At the r²SCAN level, BaSi(BO3)2 (space group R-3c) shows a formation energy of -2.9 eV per atom.

At the r2SCAN+U level, CoFeF₆ (space group P1̄, triclinic) shows a formation energy of -2.4 eV per atom.

At the r²SCAN level, MgNi (space group Pm3̄m, cubic) (NSP calculation) shows a formation energy of -0.1 eV per atom.

According to PBE, CsRbSe (space group F4̄3m, cubic) has a formation energy of -1.1 eV per atom.